DFT results

crystal & space group & system & theory & remark & result \\
\hline
ZrTaC2 & P4/mmm & with the lattice vectors of TaNbC2 & PBE & - & electronic DOS in a window of about ±0.2 eV centered on the Fermi energy 0.272 states/eV per atom; average v_F 7.599 10⁵ m/s; unscreened plasma energy averaged over polarisation directions 6.530 eV; free-carrier plasma energy in the ab plane 6.442 eV; bare c-axis plasma frequency ω_p,c 6.705 eV; direction-averaged ρλ 9.587 10⁻¹⁶ Ω m² \\
Ni3Co3P2As4 & Cm & - & PBEsol & - & E_f -0.4 eV atom⁻¹ \\
SnSe & - & sheet, +1% biaxial strain in its plane & PET-OMat-S (machine-learned potential) & - & energy relative to the unstrained structure 1.400 meV per atom; average in-plane stress (tensile positive) 0.460 N/m \\
TiTaWVC2 & Pm & +2.25% uniaxial strain along [100], other dimensions held & r2SCAN & - & mean nearest-neighbor separation 2.113 Å; minimum first-shell coordination distance d_min of V 2.071 Å; distance from vanadium to the furthest atom in its first coordination sphere 2.125 Å \\
Zn3MgO4 & Pm & under 8 GPa & PBE & - & lattice parameter a 5.160 Å; lattice parameter b 3.241 Å; unit-cell parameter c 5.581 Å; ρ 5.060 g/cm³; mean nearest-neighbor separation 1.957 Å; minimum first-shell coordination distance d_min of O 1.942 Å \\
Sn2GeSiO8 & Pmmm & +0.8% uniaxial strain along [100] & vdW-DF-C09 & - & average electron effective mass 0.18 m0 \\
Ge2PdNiSi4 & Pm & - & PBE & - & E_f -0.1 eV atom⁻¹ \\
MgCdZnO3 & P3m1 & -1.5% uniaxial strain along [1-100] & PBE & without LO-TO splitting & highest optical phonon frequency at Γ 512 1/cm \\